{"formula": "Ba2Cl2PTl", "sg": "P-6m2, no. 187", "case": "ε_biax = +4.5% in the (0001) plane", "xc": "MS2", "remark": "doubtful", "harmonic mean of the directional hole effective masses [m0]": 3.245}
{"formula": "BiSe2", "sg": "C2/m, no. 12", "case": "-1.2% uniaxial strain parallel to [010]", "xc": "r2SCAN+D3(BJ)", "harmonic mean of the directional hole effective masses [m0]": 0.245, "strain energy per atom [meV atom⁻¹]": 0.778, "σ (uniaxial, tension positive) [GPa]": -0.718}
{"formula": "CrO8SiY2", "sg": "I-4, no. 82", "xc": "r²SCAN", "remark": "doubtful", "harmonic mean of the directional hole effective masses [m0]": 4.111}
{"formula": "NiAs-type MgTe", "sg": "P6_3/mmc, no. 194", "case": "+0.5% uniaxial strain parallel to [1-100]", "xc": "PBEsol", "harmonic mean of the directional hole effective masses [m0]": 0.291, "strain energy per atom [meV atom⁻¹]": 0.118, "σ (uniaxial, tension positive) [GPa]": 0.306}
{"formula": "CuLaOS", "sg": "P4/nmm, no. 129", "case": "keeping the LaCuOSe lattice", "xc": "PBEsol+U", "harmonic mean of the directional hole effective masses [m0]": 0.723}
{"formula": "C2H18HgN2O12S2", "sg": "P-1, no. 2", "case": "under 1 GPa", "xc": "rVV10", "remark": "doubtful: the cell isn't fully relaxed", "harmonic mean of the directional hole effective masses [m0]": 3.548}
{"formula": "LaLu2O7Ta", "sg": "Cmcm, no. 63", "xc": "r²SCAN", "harmonic mean of the directional hole effective masses [m0]": 1.487}
{"formula": "Ag3S4TlZr", "sg": "P-43m, no. 215", "case": "keeping the Ag3TlTiS4 lattice", "xc": "PBEsol", "harmonic mean of the directional hole effective masses [m0]": 0.712, "stiffness matrix element C11 [GPa]": 84.98, "stiffness matrix element C12 [GPa]": 40.99, "stiffness matrix element C44 [GPa]": -3.54}
{"formula": "C6H6Cl2N2O", "sg": "P-1, no. 2", "xc": "LDA", "remark": "doubtful", "harmonic mean of the directional hole effective masses [m0]": 3.701}
{"formula": "Hg2MgTe4Zn", "sg": "P-4m2, no. 115", "case": "-1% uniaxial strain parallel to [001]", "xc": "r²SCAN", "harmonic mean of the directional hole effective masses [m0]": 0.164, "strain energy per atom [meV atom⁻¹]": 0.270, "σ (uniaxial, tension positive) [GPa]": -0.258}
{"formula": "Li2PbCrO4", "sg": "I-42m", "xc": "r²SCAN", "harmonic mean of the directional hole effective masses [m0]": 0.422, "highest spin moment of any atom [Bohr magnetons]": 1.617}
{"formula": "C2SiTi", "sg": "P-4m2, no. 115", "xc": "HISS", "remark": "doubtful", "harmonic mean of the directional hole effective masses [m0]": 1.271}
{"formula": "InGeS3", "sg": "C2/m", "case": "at 1 GPa", "xc": "SOGGA", "remark": "doubtful", "harmonic mean of the directional hole effective masses [m0]": 0.722}
{"formula": "Br5Cs2STa", "sg": "I4mm, no. 107", "xc": "HSE06", "remark": "doubtful", "harmonic mean of the directional hole effective masses [m0]": 1.718}
{"formula": "In5LiS4Se4", "sg": "P-42m, no. 111", "xc": "OFR2", "harmonic mean of the directional hole effective masses [m0]": 0.464}
{"formula": "CNRb", "sg": "R3m, no. 160", "xc": "PBEsol", "harmonic mean of the directional hole effective masses [m0]": 2.419}
{"formula": "C5H4Br2OS2", "sg": "C2/c, no. 15", "case": "under 4 GPa", "xc": "rVV10", "harmonic mean of the directional hole effective masses [m0]": 0.709}
{"formula": "wolframite InO4Ta", "case": "ε_biax = -2% in the (010) plane", "xc": "PBEsol", "remark": "doubtful", "harmonic mean of the directional hole effective masses [m0]": 2.060}
{"formula": "Al5As5GaSb", "sg": "Pmm2, no. 25", "case": "applied [100]–[010] shear of +3%", "xc": "r2SCAN+rVV10", "harmonic mean of the directional hole effective masses [m0]": 0.266}
{"formula": "Bi2Na2O2SSe", "sg": "P4mm, no. 99", "xc": "TASK", "harmonic mean of the directional hole effective masses [m0]": 0.801}
{"formula": "Cd2PbSe2Te", "sg": "P3m1, no. 156", "xc": "r²SCAN", "harmonic mean of the directional hole effective masses [m0]": 0.459, "50th-percentile optical transition energy [eV]": 4.125}
{"formula": "Ag3KS2Se2Zr", "sg": "Cmm2, no. 35", "case": "+3% (001) biaxial strain, out-of-plane dimension fixed", "xc": "GLLB-SC", "harmonic mean of the directional hole effective masses [m0]": 0.962}
{"formula": "Ca3HfO7Ti", "sg": "I4mm, no. 107", "case": "under 8 GPa", "xc": "PBEsol", "harmonic mean of the directional hole effective masses [m0]": 1.288}
{"formula": "Ga2Mg3N8P2Zn", "sg": "P1, no. 1", "xc": "AM05", "harmonic mean of the directional hole effective masses [m0]": 1.320}